Q: What does HSE give for hexagonal PdRb2F6 (P6_3mc)?
A: The calculated band gap is 4.67 eV.

Task: estimate the r²SCAN result for the (001) surface of Li2Sm2Si3 (Cmcm).
Answer: surface energy 1.06 J/m2

Task: estimate the r²SCAN result for the (105) surface of UIr2Si2 (I4/mmm).
Answer: work function 3.85 eV

Q: What does r²SCAN give for monoclinic CuNiZr2 (P2_1/m)?
A: The bulk modulus is 131 GPa.

Task: estimate the HSE result for orthorhombic ZnHg2S3 (Imm2).
Answer: calculated least direct gap 1.14 eV

Task: estimate the r²SCAN result for the (10-12) face of TiP-type HfAs.
Answer: work function 3.54 eV

Task: estimate the r²SCAN result for orthorhombic CoScSi (Pnma).
Answer: largest atomic moment 0.59 μB, magnetisation 0.00 T, size of the spin polarisation at Fermi level 0.00 % and lead of parallel spins over the best other order -6 meV per magnetic atom

Task: estimate the r2SCAN+rVV10 result for orthorhombic In4AsP3 (Amm2).
Answer: density 4.98 g/cm³, energy above competing phases 4 meV/atom and cohesive energy 3.39 eV/atom

Task: estimate the r2SCAN+rVV10 result for orthorhombic Sn3KAs3 (Pnma).
Answer: density 5.08 g/cm³, energy above competing phases -30 meV/atom and cohesive energy 3.25 eV/atom

Task: estimate the r²SCAN result for tetragonal Al8Fe4Ca (I4/mmm).
Answer: volume 14.8 Å³/atom

Q: What does r²SCAN give for the (130) face of orthorhombic Zr3GeC (Cmcm)?
A: The surface energy is 1.73 J/m2.

Q: What does r²SCAN give for the (010) face of orthorhombic HgAg2SiSe3S (Pmn2_1)?
A: The surface energy is 0.16 J/m2.

Task: estimate the r²SCAN result for BaSi2-type strontium digermanide.
Answer: formation energy -0.56 eV/atom

Q: What does Meep, on r2SCAN give for hexagonal Ir3YB2 (P6/mmm) (gap: HSE06)?
A: The mask's difference in best focus between two pitches is 6.1 nm and the contrast of the mask's dense lines is 98.5 %.

Task: estimate the r²SCAN result for the (101) face of monoclinic Zn2Si2AsP3 (C2).
Answer: surface energy 0.95 J/m2

Q: What does r2SCAN+rVV10 give for the (0001) surface of SiTe (R3m)?
A: The surface energy is 0.36 J/m2.

Q: What does r²SCAN give for the (110) face of tetragonal ScBiSe (P4/nmm)?
A: The work function is 3.79 eV.

Q: What does r2SCAN+rVV10 give for trigonal In2Y2Se5 (P3m1)?
A: The bulk modulus is 29 GPa.

Task: estimate the r2SCAN+rVV10 result for the (411) face of tetragonal Cs4O (I4_1/amd).
Answer: surface energy 0.08 J/m2

Q: What does HSE give for orthorhombic MnNa2Cl4 (Pbam)?
A: The calculated least direct gap is 5.38 eV.

Q: What does r²SCAN give for the (11-3) face of double perovskite EuSr2SbO6?
A: The surface energy is 1.16 J/m2.

Q: What does HSE give for MgZrO3 (R3c)?
A: The volume is 11.4 Å³/atom.

Task: estimate the r²SCAN result for orthorhombic Fe5Mn (Cmmm).
Answer: formation energy 0.08 eV/atom

Q: What does r2SCAN+rVV10 give for orthorhombic Sn2TlTe3 (Immm)?
A: The net magnetic moment is 0.00 μB/atom.